Computed values

Task: estimate the HSE06 (partly with r2SCAN force constants) + T-matrix and Boltzmann transport result for a tin atom occupying a silicon lattice site in 3C-carborundum (N_defect = 1E+20 cm-3, zero defect charge) (remark: the same calculation in r2SCAN missed its lab check; may not be converged in the phonon mesh; from a small supercell, whose images affect the defect strongly).
Answer: lattice thermal conductivity at 300 K with a boundary scattering length of 20 nm 31.8 W/m·K, lattice thermal conductivity at 300 K with a boundary scattering length of 100 nm 70.9 W/m·K and lattice thermal conductivity at 300 K with a boundary scattering length of 1000 nm 113 W/m·K